Q: What does TASK give for ZnMgNa<sub>2</sub>P<sub>2</sub> in Pna2<sub>1</sub>?
A: The TASK-calculated energy separation between the lowest direct gap and the fundamental gap is 0.20 eV.

Task: estimate the TASK result for GeSi<sub>4</sub>Se<sub>4</sub>S<sub>2</sub> in I-4m2.
Answer: TASK-calculated energy separation between the lowest direct gap and the fundamental gap 0.00 eV

Task: estimate the TASK result for W<sub>2</sub>Sn<sub>3</sub>O<sub>9</sub> in P6<sub>3</sub>/m.
Answer: TASK-calculated energy separation between the lowest direct gap and the fundamental gap 0.03 eV

Q: What does TASK give for InGa2AlS4 in P3m1?
A: The TASK-calculated energy separation between the lowest direct gap and the fundamental gap is 0.69 eV.

Task: estimate the TASK result for FeOCl-type ZrNCl.
Answer: TASK-calculated energy separation between the lowest direct gap and the fundamental gap 0.00 eV

Task: estimate the TASK result for IrGaSe<sub>3</sub> in P-3m1.
Answer: TASK-calculated energy separation between the lowest direct gap and the fundamental gap 0.43 eV

Q: What does TASK give for delafossite CuLaO<sub>2</sub> in R-3m?
A: The TASK-calculated energy separation between the lowest direct gap and the fundamental gap is 0.02 eV.

Task: estimate the TASK result for W<sub>2</sub>Si<sub>3</sub>As<sub>3</sub>Se<sub>4</sub> in P-6.
Answer: TASK-calculated energy separation between the lowest direct gap and the fundamental gap 0.22 eV

Task: estimate the TASK result for Ga<sub>7</sub>AsN<sub>8</sub> in Cmc2<sub>1</sub>.
Answer: TASK-calculated energy separation between the lowest direct gap and the fundamental gap 0.16 eV

Q: What does TASK give for monoclinic metaboric acid (HBO<sub>2</sub>)?
A: The TASK-calculated energy separation between the lowest direct gap and the fundamental gap is 0.02 eV.

Task: estimate the TASK result for Na2LiSrCa2Mg3Sb2PTe3 in Cm.
Answer: TASK-calculated energy separation between the lowest direct gap and the fundamental gap 0.30 eV

Task: estimate the TASK result for AlInS<sub>3</sub> in P6<sub>1</sub>.
Answer: TASK-calculated energy separation between the lowest direct gap and the fundamental gap 0.13 eV

Q: What does TASK give for InAsSe<sub>3</sub> in Pnma?
A: The TASK-calculated energy separation between the lowest direct gap and the fundamental gap is 0.13 eV.

Task: estimate the TASK result for GaAlSi4As2 in #186.
Answer: TASK-calculated energy separation between the lowest direct gap and the fundamental gap 0.68 eV

Task: estimate the TASK result for In<sub>2</sub>CuAgS<sub>4</sub> in P2<sub>1</sub>.
Answer: TASK-calculated energy separation between the lowest direct gap and the fundamental gap 0.00 eV

Task: estimate the TASK result for Al<sub>4</sub>Sc<sub>2</sub>C<sub>3</sub>O<sub>3</sub> in P-6m2.
Answer: TASK-calculated energy separation between the lowest direct gap and the fundamental gap 1.06 eV